DFT results

Within r2SCAN meta-GGA, ZrRh₄Zn₂Al (space group #123) is found to have an Al 3p orbital occupancy per atom of 2.4 and a centre of gravity of the occupied Al 3p states with respect to the Fermi energy of -3.75 eV.

Within r2SCAN meta-GGA, Sr₃Ga₂Ge₃ (space group #63) is found to have a Ge 4p orbital occupancy per atom of 3.4 and a centre of gravity of the occupied Ge 4p states with respect to the Fermi energy of -2.37 eV.

Cs₃InV₂Cl₉ (space group #12) was studied in r2SCAN+U+rVV10, where its Cs 5p orbital occupancy per atom equals 6.0, its band center ε_5p − E_VBM of occupied Cs states equals -7.76 eV, its In 5s orbital occupancy per atom equals 1.8, its band center ε_5s − E_VBM of occupied In states equals -2.09 eV, its In 5p orbital occupancy per atom equals 0.9 and its V 3d orbital occupancy per atom equals 3.5.

Within r2SCAN meta-GGA, In₆GaSn₂ (space group #12) is found to have an In 5s orbital occupancy per atom of 1.3, a centre of gravity of the occupied In 5s states with respect to the Fermi energy of -4.62 eV, an In 5p orbital occupancy per atom of 1.7, a centre of gravity of the occupied In 5p states with respect to the Fermi energy of -3.69 eV, a Ga 4s orbital occupancy per atom of 1.4 and a centre of gravity of the occupied Ga 4s states with respect to the Fermi energy of -5.12 eV.

Within r2SCAN meta-GGA, BiHfTaO6 (space group P-31c) is found to have a Ta 5d orbital occupancy per atom of 2.3, a band center ε_5d − E_VBM of occupied Ta states of -4.66 eV, an O 2p orbital occupancy per atom of 4.9 and a band center ε_2p − E_VBM of occupied O states of -3.30 eV.

Within r2SCAN+U, EuV(PO₄)₂ (space group #12) is found to have a P 3p orbital occupancy per atom of 1.0, a centre of gravity of the occupied P 3p states with respect to the Fermi energy of -6.89 eV, an O 2p orbital occupancy per atom of 5.0 and a centre of gravity of the occupied O 2p states with respect to the Fermi energy of -4.63 eV.

ordered Sr₀.₅Ca₀.₅Bi₂ (space group #6) was studied in r2SCAN+rVV10, where its Bi 6s orbital occupancy per atom equals 1.9, its centre of gravity of the occupied Bi 6s states with respect to the Fermi energy equals -10.83 eV, its Bi 6p orbital occupancy per atom equals 3.7 and its centre of gravity of the occupied Bi 6p states with respect to the Fermi energy equals -2.42 eV.

Within r2SCAN meta-GGA, BaRhCu₂ (space group #160) is found to have a Ba 5p orbital occupancy per atom of 6.0, a centre of gravity of the occupied Ba 5p states with respect to the Fermi energy of -13.85 eV, a Rh 4d orbital occupancy per atom of 8.8, a centre of gravity of the occupied Rh 4d states with respect to the Fermi energy of -2.05 eV, a Cu 3d orbital occupancy per atom of 9.8 and a centre of gravity of the occupied Cu 3d states with respect to the Fermi energy of -2.87 eV.

Within r2SCAN meta-GGA, RbSbB2O6 (space group Pmn21) is found to have a B 2p orbital occupancy per atom of 1.1, a band center ε_2p − E_VBM of occupied B states of -4.88 eV, an O 2p orbital occupancy per atom of 5.0 and a band center ε_2p − E_VBM of occupied O states of -2.82 eV.

AlSb₂S₄Cl (space group #12) was studied in r2SCAN+rVV10, where its Cl 3p orbital occupancy per atom equals 5.5 and its band center ε_3p − E_VBM of occupied Cl states equals -3.29 eV.

Within r2SCAN meta-GGA, Sr₄RhPt (space group #15) is found to have a Rh 4d orbital occupancy per atom of 9.0, a centre of gravity of the occupied Rh 4d states with respect to the Fermi energy of -1.60 eV, a Pt 5d orbital occupancy per atom of 9.6 and a centre of gravity of the occupied Pt 5d states with respect to the Fermi energy of -2.74 eV.

TiPt₅Sb (space group #123) was studied in r2SCAN meta-GGA, where its Ti 3d orbital occupancy per atom equals 2.7, its centre of gravity of the occupied Ti 3d states with respect to the Fermi energy equals -3.45 eV, its Pt 5d orbital occupancy per atom equals 9.0, its centre of gravity of the occupied Pt 5d states with respect to the Fermi energy equals -3.98 eV, its Sb 5s orbital occupancy per atom equals 1.6 and its centre of gravity of the occupied Sb 5s states with respect to the Fermi energy equals -10.69 eV.